{"formula": "Hf4FePt", "sg": "P4/mcc", "case": "(101) surface, 6.3 Å film", "xc": "r2SCAN", "density of states within about 0.2 eV of the Fermi level [states/eV per atom]": 0.962}
{"formula": "rubidium metaarsenite (RbAsO2)", "sg": "Pbcm", "case": "neutral Li in an interstitial position (Li_i), 32-atom host supercell", "xc": "AM05", "net spin moment of the cell [μB]": 1, "largest spin moment on one atom [μB]": 0.218}
{"formula": "CaCoNi2Ga4 (11-20)", "sg": "R-3m", "case": "film thickness 6.0 Å", "xc": "r2SCAN", "mean distance to the nearest neighbour [Å]": 2.467, "distance between the film's outermost nuclei [Å]": 4.248, "shortest distance between two atoms [Å]": 2.340}
{"formula": "SrMgZn (11-20)", "sg": "P-6m2", "case": "film thickness 7.2 Å", "xc": "PBEsol", "surface energy [J/m²]": 0.7}
{"formula": "wurtzite ZnS", "sg": "P63mc", "case": "Hf substituting for Zn, 1 in 18", "xc": "r2SCAN", "substitution energy [eV]": 1.7}
{"formula": "In6P2As3Sb", "sg": "P2/m", "xc": "PBEsol", "elastic Debye temperature [K]": 252.1}
{"formula": "NbVO5 (0 1 0)", "sg": "P21/m", "case": "film thickness 7.4 Å", "xc": "vdW-DF", "ionization potential [eV]": 6.8}
{"formula": "Cu3SbSe4", "sg": "Pmm2", "xc": "optB88-vdW", "density of states within about 0.4 eV of the Fermi level [states/eV per atom]": 0.543}
{"formula": "MnCu3Al4", "sg": "P4/mmm", "case": "neutral Al vacancy (14-fold site), 32-atom cell", "xc": "r2SCAN+rVV10", "density of states within about 0.4 eV of the Fermi level [states/eV per atom]": 0.290, "spin polarisation near the Fermi level [%]": -8.84, "net spin moment of the cell [μB]": 12.24, "largest spin moment on one atom [μB]": 3.251}
{"formula": "Zr4SnSe5Te5", "sg": "P3m1", "case": "Sb substituting for Te (SbTe) (site 5 of 5), 1/15 substitution", "xc": "r2SCAN+D3(BJ)", "density of states within about 0.4 eV of the Fermi level [states/eV per atom]": 0.246}
{"formula": "ordered ZrS0.2Se1.8", "sg": "Cm", "xc": "PET-MAD-S 1.6+D3(BJ) (machine-learned potential)", "volume [Å³ per atom]": 25}
{"formula": "CoPt9Ni2", "sg": "P4/mmm", "xc": "PBEsol", "lattice constant a [Å]": 3.824, "lattice constant c [Å]": 11.49}